Computed values

compound  space group  system  method  surface energy per unit area [J m-2]  observed
orthorhombic SrIrSi2  Cmcm  (001) slab, terminated by SrIrSi2 over SrIrSi2  r²SCAN  1.09  -
hexagonal perovskite Ba5Nb4O15  -  (0001) slab, terminated by Ba over 3 O  r²SCAN  0.66  -
monoclinic Sm2Ta2O7Cl2  C2/m  (010) slab, terminated by Sm2Ta2O7Cl2 over Sm2Ta2O7Cl2  r²SCAN  1.10  -
orthorhombic MnFeAl2  Pmmm  (010) slab, terminated by a half layer of Al over MnFe  r²SCAN  2.25  -
orthorhombic LaPdSn  Pnma  (001) slab, terminated by La over PdSn  r²SCAN  1.24  -
tetragonal BaRh2Ge2  I4/mmm  (101) slab, terminated by a half layer of Ba over Rh  r²SCAN  1.27  -
D019 WIr3  P63/mmc  (10-10) surface, ending in 2 Ir over WIr  r²SCAN  3.07  -
monoclinic Ca3MnFe2O8  P2_1  (100) slab, terminated by a half layer of O over O  r²SCAN+U  1.31  -
LaAuGe  P63mc  (10-10) surface, ending in half a plane of La over AuGe  r²SCAN  1.32  -
monoclinic Gd5Ru2  C2/c  (100) slab, terminated by Gd over Ru  r²SCAN  0.97  -
monoclinic La3Ni2In3  C2/m  (20-1) slab, terminated by a half layer of La over In  r²SCAN  0.94  -
orthorhombic Te2SeO7  Pmn2_1  (100) slab, terminated by O (out of TeO) over Te (out of TeO), O, SeO3, O, TeO, TeO and O  r²SCAN+rVV10  0.70  -
tysonite-type bismuth(III) fluoride  -  (10-11) slab, terminated by F over a half layer of F, a half layer of F and Bi  r²SCAN  0.44  -
orthorhombic Hg2CdSeS2  Cmc2_1  (110) slab, terminated by HgCdSeS over Hg2S2  r²SCAN+rVV10  0.38  -
tetragonal Ti2CN  P4/mmm  (110) slab, terminated by Ti2CN over Ti2CN  r²SCAN  1.56  -
hexagonal Y3CoAlS7  P6_3  (11-20) slab, terminated by Y over YS  r²SCAN  0.81  -
cubic yttrium hexaboride  Pm-3m  (110) slab, terminated by a half layer of YB2 over 2 B  r²SCAN  1.65  -
tetragonal Zr4RhIr  I422  (110) slab, terminated by a half layer of Zr over Zr  r²SCAN  1.90  -
A-type Y2O3  P-3m1  (0001) surface, ending in O over Y  r²SCAN  0.91  Y2O3 (cubic, Ia-3): mean surface energy 1.66 J/m² (surface enthalpy)
loellingite iron diarsenide  -  (101) slab, terminated by As over Fe  r²SCAN  1.39  -
SbP2O6  Cmcm  (110) surface, ending in O over P  r²SCAN  0.31  -
tetragonal CeMn2Si2  I4/mmm  (103) slab, terminated by Mn over Si  r²SCAN  1.24  -
tetragonal YScO2S  P4mm  (100) slab, terminated by a half layer of ScOS over YO  r²SCAN  1.22  -
rhombohedral LaMg2Al9  R-3m  (01-12) slab, terminated by 3 Al over Mg  r²SCAN  0.86  -